At the LAK on r2SCAN geometries level, an O atom (bonded to 1 In and 2 Zn; 2.26 Å from the defect) at an O vacancy (charge +2; the missing O was bonded to 1 In, 1 Ga and 2 Zn; nearest metals Zn at 2.1 Å, In at 2.2 Å, Zn at 2.3 Å, Ga at 2.6 Å and Ga at 3.6 Å) in amorphous InGaZnO4 (cooled at 3 K/ps) (remark: such values missed their lab check; a learned potential made the glass; includes a lasting rearrangement of the glass) shows a quadrupole coupling C_Q of ¹⁷O of 4.43 MHz.
At the LAK on r2SCAN geometries level, an O atom (bonded to 1 In and 3 Ga; to 2 In and 2 Ga without the defect; 2.12 Å from the defect) at an O vacancy (charge 0; the missing O was bonded to 1 In and 2 Ga; nearest metals In at 1.6 Å, Ga at 1.7 Å, Ga at 2.1 Å, Ga at 3.5 Å and Ga at 3.7 Å) in amorphous multicomponent oxide with In, Ga and Zn cations in a mole ratio of 1:2:1 (remark: such values missed their lab check; a learned potential made the glass) shows a quadrupole coupling C_Q of ¹⁷O of 2.43 MHz.
According to HSE06 on r2SCAN geometries, an O atom (bonded to 2 In and 2 Zn; 3.39 Å from the defect) at an O vacancy holding one H (charge -1; as H on metal; the missing O was bonded to 2 In, 1 Ga and 1 Zn; nearest metals Ga at 2.1 Å, In at 2.1 Å, Zn at 2.4 Å, In at 2.5 Å and In at 3.6 Å) in amorphous multicomponent oxide with In, Ga and Zn cations in a mole ratio of 3:2:1 (remark: such values missed their lab check; a learned potential made the glass; metals trap two of the electrons, and in HSE06 such forms are almost never as stable as charge +1; includes a lasting rearrangement of the glass; the sign means little, as η is near 1) has a quadrupole coupling C_Q of ¹⁷O of -1.51 MHz.
At the LAK on r2SCAN geometries level, an O atom (bonded to 2 In and 2 Zn at 1.92 to 2.39 Å) in amorphous In-Zn mixed oxide with a molar In-to-Zn ratio of 2:1 (defect-free quenched configuration #1) (remark: such values missed their lab check; a learned potential made the glass) shows a quadrupole coupling C_Q of ¹⁷O of 1.30 MHz.
According to LAK on r2SCAN geometries, an O atom (bonded to 3 Ga at 1.86 to 1.94 Å) (the 3rd highest in coupling of 3 such) in non-crystalline Ga₂O₃ (defect-free quenched configuration #2) (remark: such values missed their lab check; a learned potential made the glass) has a quadrupole coupling C_Q of ¹⁷O of 5.35 MHz.
According to HSE06 on r2SCAN geometries, an O atom (bonded to 2 In and 1 Ga; to 3 In and 1 Ga without the defect; 3.12 Å from the defect) at an O vacancy (charge 0; the missing O was bonded to 2 In, 1 Ga and 1 Zn; nearest metals In at 1.5 Å, In at 1.7 Å, Ga at 2.3 Å, Zn at 2.9 Å and Ga at 3.4 Å) in amorphous multicomponent oxide with In, Ga and Zn cations in a mole ratio of 3:1:2 (remark: such values missed their lab check; a learned potential made the glass; includes a lasting rearrangement of the glass) has a quadrupole coupling C_Q of ¹⁷O of -4.01 MHz.
At the LAK on r2SCAN geometries level, an O atom (bonded to 1 In, 1 Ga and 1 Zn; 3.97 Å from the defect) at interstitial H (charge -1; as H on metal; nearest metals In at 2.0 Å, Ga at 2.1 Å, In at 2.2 Å, Ga at 2.6 Å and Ga at 3.0 Å) in amorphous multicomponent oxide with In, Ga and Zn cations in a mole ratio of 2:2:1 (remark: such values missed their lab check; a learned potential made the glass; usually not the lowest form at this charge) shows a quadrupole coupling C_Q of ¹⁷O of 4.48 MHz.
According to HSE06 on r2SCAN geometries, an O atom (bonded to 1 In and 2 Ga at 1.84 to 2.14 Å) (the higher in coupling of 2 such) in amorphous multicomponent oxide with In, Ga and Zn cations in a mole ratio of 1:3:2 (defect-free quenched configuration #5) (remark: such values missed their lab check; a learned potential made the glass) has a quadrupole coupling C_Q of ¹⁷O of 6.47 MHz.
According to HSE06 on r2SCAN geometries, an O atom (bonded to 3 In; 3.95 Å from the defect) at an O vacancy holding two H (charge +2; as one H on metal and a hydroxyl; the missing O was bonded to 4 In; nearest metals In at 2.1 Å, In at 2.3 Å, In at 2.6 Å, In at 2.6 Å and In at 3.3 Å) in amorphous multicomponent oxide with In, Ga and Zn cations in a mole ratio of 4:2:3 (remark: such values missed their lab check; a learned potential made the glass) has a quadrupole coupling C_Q of ¹⁷O of 2.90 MHz.
According to DFT-r2SCAN, an O atom (bonded to 1 Ga and 2 Zn; to 2 Ga and 2 Zn without the defect; 3.23 Å from the defect) at an O vacancy (charge +2; the missing O was bonded to 2 Ga and 1 Zn; nearest metals Zn at 2.6 Å, Ga at 2.9 Å, Ga at 3.0 Å, Ga at 3.1 Å and Ga at 3.2 Å) in amorphous Ga-Zn mixed oxide with a molar Ga-to-Zn ratio of 2:1 (remark: such values missed their lab check; a learned potential made the glass; the sign means little, as η is near 1) has a quadrupole coupling C_Q of ¹⁷O of -3.59 MHz and a field-gradient asymmetry η of 0.93.
According to DFT-r2SCAN, an O atom (bonded to 4 In at 2.16 to 2.28 Å) in amorphous multicomponent oxide with In, Ga and Zn cations in a mole ratio of 4:1:1 (defect-free quenched configuration #2) (remark: such values missed their lab check; a learned potential made the glass) has a quadrupole coupling C_Q of ¹⁷O of 2.68 MHz and a field-gradient asymmetry η of 0.71.
At the LAK on r2SCAN geometries level, an O atom (bonded to 1 Ga and 3 Zn; 3.24 Å from the defect) at an O vacancy holding one H (charge -1; as H on metal; the missing O was bonded to 2 Ga and 2 Zn; nearest metals Ga at 1.8 Å, Zn at 2.6 Å, Zn at 2.8 Å, Zn at 3.3 Å and Zn at 3.4 Å) in amorphous Ga-Zn mixed oxide with a molar Ga-to-Zn ratio of 1:2 (remark: such values missed their lab check; a learned potential made the glass; metals trap two of the electrons, and in HSE06 such forms are almost never as stable as charge +1; includes a lasting rearrangement of the glass; the sign means little, as η is near 1) shows a quadrupole coupling C_Q of ¹⁷O of 2.37 MHz.